DFT results

Calculations on Te on P's site next to interstitial H in zinc-blende GaP in F-43m (charge +1, spin 1/2, about Cs symmetry, nucleus: P with 4 Ga at 2.36 to 2.37 Å, 2.36 Å from the atom with the most spin, mean of 2 alike) with DD-PBE0 on HSE06 geometries (remark: this charge is never the stable one) yield a net spin on the atom (in its Voronoi cell) of 0.039 electrons. Calculations on a complex of a Si dopant on a La site and an O self-interstitial in A-lanthanum oxide (charge 0, spin 1/2, about C1 symmetry, nucleus: La with 8 O at 2.40 to 2.80 Å, 2.79 Å from the atom with the most spin, mean of 2 alike) with PBEsol on HSE06 geometries (remark: this charge is never the stable one) yield a net spin on the atom (in its Voronoi cell) of -0.006 electrons. Calculations on a complex of a B dopant on a Si site and Si on the Hf site in hafnon (hafnium silicate) (charge 0, spin 1/2, about C1 symmetry, nucleus: Hf with 8 O at 2.00 to 2.49 Å, 2.49 Å from the atom with the most spin) with DD-PBE0 on HSE06 geometries (remark: a lower, rearranged state exists) yield a net spin on the atom (in its Voronoi cell) of -0.010 electrons. With DFT-HSE06, we obtain for W at an interstitial site in GaAs (gallium arsenide) (charge +3, spin 3/2, about Td symmetry, nucleus: Ga with 4 As at 2.43 to 2.51 Å, 4.73 Å from the atom with the most spin, mean of 12 alike) a net spin on the atom (in its Voronoi cell) of 0.004 electrons and a net d spin on the atom (in its PAW sphere) of 0.001 electrons. With r2SCAN on HSE06 geometries, we obtain for a complex of a La dopant on a Zr site and H at an interstitial site in ordered Hf₀.₅Zr₀.₅O₂ in Pc (polar orthorhombic phase, Hf and Zr in alternate (001) planes, charge -1, spin 1/2, about C1 symmetry, nucleus: Hf with 7 O at 2.04 to 2.25 Å, 3.46 Å from the atom with the most spin) (remark: this charge is never the stable one) a net spin on the atom (in its Voronoi cell) of 0.011 electrons. With PBEsol on HSE06 geometries, we obtain for a complex of a monovacancy and H at an interstitial site in Ge (germanium) (at the measured lattice, charge 0, spin 1/2, about Cs symmetry, nucleus: Ge with 4 Ge at 2.45 to 2.48 Å, 2.48 Å from the atom with the most spin, mean of 2 alike) (remark: probably depends on the cell's size; sensitive to the k-mesh) a net spin on the atom (in its Voronoi cell) of 0.037 electrons. With DFT-HSE06, we obtain for a complex of a Hf dopant on a Si site and a Zr dopant on a Si site in low quartz (silica) (charge -1, spin 1/2, about C1 symmetry, nucleus: Si with 4 O at 1.58 to 1.63 Å, 5.16 Å from the atom with the most spin) (remark: a lower, rearranged state exists) a net spin on the atom (in its Voronoi cell) of 0.004 electrons, a net s spin on the atom (in its PAW sphere) of 0.001 electrons, a net p spin on the atom (in its PAW sphere) of 0.002 electrons and a net d spin on the atom (in its PAW sphere) of 0.001 electrons. With DD-PBE0 on HSE06 geometries, we obtain for a Zn dopant on a Sn site in rutile tin dioxide in P4₂/mnm (charge 0, spin 1, about C2v symmetry, nucleus: Sn with 6 O at 2.01 to 2.08 Å, 4.71 Å from the atom with the most spin, mean of 2 alike) (remark: a lower, rearranged state exists) a net spin on the atom (in its Voronoi cell) of 0.000 electrons. Calculations on a vacancy of Si next to interstitial Li in diamond cubic Si in Fd-3m (charge +1, spin 1, about C3v symmetry, nucleus: Si with 3 Si at 2.35 to 2.36 Å, 3.93 Å from the atom with the most spin) with DD-PBE0 on HSE06 geometries yield a net spin on the atom (in its Voronoi cell) of -0.071 electrons. Calculations on a complex of a vanadium dopant on a Si site and a Si monovacancy in 4H-silicon carbide (4H polytype, charge -2, spin 1/2, on the hexagonal site of Si and the quasi-cubic site of Si, about C1 symmetry, nucleus: V with 4 C at 1.77 to 2.08 Å, part of the defect, 4.38 Å from the atom with the most spin) with DD-PBE0 on HSE06 geometries (remark: the ground state is unsure) yield a net spin on the atom (in its Voronoi cell) of -0.038 electrons. With r2SCAN on HSE06 geometries, we obtain for a complex of a Sc dopant on a Zr site and an O monovacancy in m-zirconia (charge +2, spin 1/2, on the O site with 3 Zr at a mean 2.09 Å, about C1 symmetry, nucleus: Sc with 6 O at 2.04 to 2.17 Å, part of the defect, 2.17 Å from the atom with the most spin) a net spin on the atom (in its Voronoi cell) of -0.011 electrons. Calculations on a complex of a La dopant on a Hf site and a Si dopant on a Hf site in o-hafnium oxide in Pca2₁ (charge 0, spin 1/2, about C1 symmetry, nucleus: Hf with 7 O at 2.05 to 2.23 Å, 2.23 Å from the atom with the most spin) with DFT-HSE06 (remark: a lower, rearranged state exists; the electron may be partly the host's own) yield a net spin on the atom (in its Voronoi cell) of -0.011 electrons, a net p spin on the atom (in its PAW sphere) of -0.001 electrons and a net d spin on the atom (in its PAW sphere) of -0.010 electrons. Calculations on a complex of a B dopant on a Si site and N on the O site in Si₂N₂O (disilicon dinitride oxide) in Cmc2₁ (charge +1, spin 1/2, about C1 symmetry, nucleus: Si with 1 O at 1.60 Å and 3 N at 1.70 to 1.81 Å, 2.68 Å from the atom with the most spin) with PBEsol on HSE06 geometries yield a net spin on the atom (in its Voronoi cell) of 0.020 electrons. With PBEsol on HSE06 geometries, we obtain for a complex of a Ca dopant on a Ga site and a Fe dopant on a Ga site in GaN (gallium nitride) (charge +1, spin 5/2, about Cs symmetry, nucleus: Fe with 4 N at 1.83 to 1.94 Å, part of the defect and with the most spin) (remark: the ground state is unsure; not a gapped ground state in this method) a net spin on the atom (in its Voronoi cell) of 3.117 electrons. With PBEsol on HSE06 geometries, we obtain for interstitial vanadium (V, which isn't a vacancy) in zinc-blende SiGe in F-43m (an ordered alloy, charge +1, spin 2, about Td symmetry, nucleus: Si with 4 Ge at 2.40 Å, 9.91 Å from the atom with the most spin, mean of 12 alike) (remark: the ground state is unsure; not a gapped ground state in this method) a net spin on the atom (in its Voronoi cell) of 0.004 electrons. With PBEsol on HSE06 geometries, we obtain for an Os dopant on a Zn site in ZnO (zinc oxide) (charge +3, spin 1/2, about Cs symmetry, nucleus: Os with 5 O at 1.79 to 2.07 Å, part of the defect and with the most spin) a net spin on the atom (in its Voronoi cell) of 0.621 electrons.